Simulation summary

* ordered MnP0.25Sb0.75 (Pm): DFT-PBEsol net moment 0.95 μB per atom
* Cl1 F3 Pd1 Rb2 (Amm2), neutral chlorine vacancy (V_Cl), 28-atom cell, from the pure elements: SevenNet-l3i5 (machine-learned potential) defect formation energy 1.76 eV
* rock-salt indium monotelluride, substitutional sulfur on the tellurium site (S_Te), 1 in 16: SOGGA (remark: doubtful) substitution energy -0.03 eV
* Al3 Fe1 Ni4 (Cmmm): DFT-PBEsol (remark: not the ground state) net moment 0.37 μB per atom
* delta-tungsten mononitride, substitutional zinc on the tungsten site (Zn_W), 1 in 18: DFT (r2SCAN) lattice constant a 2.852 Å, lattice constant c 2.894 Å, mean distance from the doped site to its 6 nearest neighbours 2.249 Å, change in volume per atom 0.049 %
* Li4IrO5 (I4/m), (110) surface, 9.4 Å film: DFT (r2SCAN) work function 4.72 eV
* Mg3 Rh2 Sc3 (P-62m), neutral scandium vacancy (V_Sc), 24-atom cell: rev-vdW-DF2 density of states within about 0.4 eV of the Fermi level 0.727 states/eV per atom
* Nb1 Sb1 Ti1(001) surface (P4/nmm), 17.6 Å film: hybrid DFT (HSE06) work function 3.77 eV
* Na2 Pd1 Se2(100) surface (Cmc2_1), 7.4 Å film: DFT (r2SCAN) electron affinity 3.30 eV
* La3Bi7, (010) film, about 13 Å thick: DFT (r2SCAN) density of states within about 0.2 eV of the Fermi level 0.544 states/eV per atom
* ordered Mo0.5W1.5OsTe4 (P1): DFT (r2SCAN) hole mass (harmonic mean over directions) 0.601 m_e, energy of mixing from Mo2OsTe4 and W2OsTe4 in the P-1 structure -1.339 meV/atom
* Nb5 Ru3(110) surface (P4/mmm), 9.0 Å film: WC work function 3.91 eV
* Au3 Ti1 Zn2(110) surface (P4/mmm), 10.8 Å film: SCAN+rVV10 (remark: doubtful: it includes the strain energy of another functional's geometry) surface energy 1.43 J/m²
* ordered Hf3Al0.5In0.5P (Amm2): DFT-PBEsol energy of formation -0.65 eV per atom
* ordered Mg0.5Cd0.25Zn0.25Se (I-42m), substitutional iodine on the selenium site (I_Se), 1 in 16: DFT (r2SCAN) substitution energy 1.96 eV
* Ag2 Ca1 Mg4(001) surface (P4_2/mnm), 6.8 Å film: r2SCAN-L (remark: doubtful) density of states within about 0.2 eV of the Fermi level 0.539 states/eV per atom
* Sb3 Sc2 Y1(100) surface (I4/mmm), 8.4 Å film: DFT (r2SCAN) mean distance to the nearest neighbour 2.918 Å, distance between the film's outermost nuclei 6.785 Å, shortest distance between two atoms 2.834 Å
* silver thioarsenate(100) surface (I-42m), 14.1 Å film: hybrid DFT (HSE06) electron affinity 4.67 eV
* Hg1 S3 Zn2 (Pmm2): hybrid DFT (HSE06) computed widest gap near the Fermi level 1.915 eV, computed gap between filled and empty levels 1.915 eV
* ordered NaNbSe1.5S0.5(11-20) surface (P3m1), 5.2 Å film: PET-OMAD-S (machine-learned potential) surface energy 1.02 J/m²
* AuSbTe (C2/c): PET-OMAD-S (machine-learned potential) (remark: doubtful: it relaxed to a cell whose proportions differ from the given one's by over 8%) shear modulus (Hill average) 22.16 GPa, Young's modulus (Hill average) 55.61 GPa, Poisson's ratio (Hill average) 0.255, longitudinal speed of sound in a polycrystal 2.649 km/s, transverse speed of sound in a polycrystal 1.519 km/s, elastic Debye temperature 170.2 K
* rhombohedral nickel carbide, substitutional palladium on the nickel site (Pd_Ni), 1 in 24: DFT (r2SCAN) density of states within about 0.4 eV of the Fermi level 0.577 states/eV per atom
* MnB (Cmcm), Re substituting for Mn, 1 in 12: DFT-PBEsol density of states within about 0.4 eV of the Fermi level 0.646 states/eV per atom, spin polarisation near the Fermi level 18.62 %, net spin moment of the cell 17.97 μB, largest spin moment on one atom 1.781 μB
* silicon carbide (R3m): DFT (LDA) hole mass (harmonic mean over directions) 0.651 m_e [experiment: SiC (4H, P63mc): hole mass = 1 m_e (density-of-states)]
* As1 In5 N1 P3 (Cm): DFT-PBEsol volume 23.5 Å³ per atom
* Au1 Na2 O2 Rb1(001) surface (Pnnm), 10.1 Å film: hybrid DFT (HSE06) computed band gap 2.07 eV
* Cd2 O1 S1(110) surface (Cmc2_1), 3.5 Å film: MS-B86bl ionization potential 5.71 eV
* Co3 Ru2 (C2/m): DFT-PBEsol energy of formation 0.15 eV per atom
* La1 Mg4 Zn8 (C2/m), neutral zinc-on-magnesium antisite defect (Zn_Mg) (site 1 of 2), 26-atom cell: DFT (r2SCAN) density of states within about 0.4 eV of the Fermi level 0.276 states/eV per atom
* K1 O4 Rb2 Tc1(100) surface (I-4), 12.7 Å film: DFT (r2SCAN) electron affinity 2.28 eV
* cadmium telluride(010) surface (Pbca), 9.2 Å film: WC computed smallest direct gap 1.696 eV [experiment: bulk CdTe (zinc blende, F-43m): band gap = 1.5 eV]
* Co4 Ga1 Sc5 (P4/mmm): PBEsol+DMFT largest lasting moment of a d shell in the paramagnet 0.307 μB, largest instantaneous moment of a d shell 1.451 μB, mass enhancement of the quasiparticles 1.558